crystal  space group  case  method  remark  result
C  Fd-3m  Cl on C's site, charge +1, spin 1, about C2v symmetry, nucleus: Cl with 4 C at 1.69 to 2.03 Å, part of the defect, 2.03 Å from the atom with the most spin  r2SCAN on HSE06 geometries  the sign means little, as η is near 1  eQV_zz/h for ³⁵Cl 52.8 MHz
4H-SiC  -  complex formed by an O interstitial defect and a Cl-on-C substitution, 4H polytype, charge 0, spin 1/2, on the quasi-cubic site of C, about Cs symmetry, nucleus: Cl with 2 Si at 2.10 to 2.21 Å and 1 O at 2.29 Å, part of the defect, 2.21 Å from the atom with the most spin  DFT-HSE06  -  eQV_zz/h for ³⁵Cl -28.6 MHz; asymmetry parameter η 0.14; net spin within the atom's Voronoi cell 0.020 electrons; site-projected net spin of s character (PAW sphere) 0.008 electrons; local p-channel spin population (PAW-sphere projection) 0.002 electrons; Nd↑ − Nd↓ in the atom's PAW sphere 0.005 electrons